DFT results

| Formula | Symmetry | System | Theory | Remark | Principal ²⁵Mg hyperfine value (smallest in size) [MHz] | Principal ²⁵Mg hyperfine value (middle in size) [MHz] | Principal ²⁵Mg hyperfine value (largest in size) [MHz] |
|---|---|---|---|---|---|---|---|
| InGaZnO4 | P2/m | Mg on Zn's site next to Zn on Ga's site, Ga and Zn ordered in rows, charge 0, spin 1/2, about C1 symmetry, nucleus: Mg with 5 O at 1.96 to 2.10 Å, part of the defect, 2.04 Å from the atom with the most spin | HSE06 | the isotropic part lacks core polarization | 2.28 | 3.03 | 3.05 |
| periclase (magnesium oxide) | - | point defect P_O, charge 0, spin 1/2, about D3d symmetry, nucleus: Mg with 6 O at 2.09 to 2.12 Å, 3.61 Å from the atom with the most spin, mean of 2 alike | HSE06 | the isotropic part lacks core polarization | 0.30 | 0.57 | 0.57 |